Ti3Nb3Ir2 (R32), neutral Nb-on-Ir antisite, 32-atom cell; r2SCAN; D(E) averaged from about 0.4 eV below to about 0.4 eV above E$_{F}$ 0.886 states/eV per atom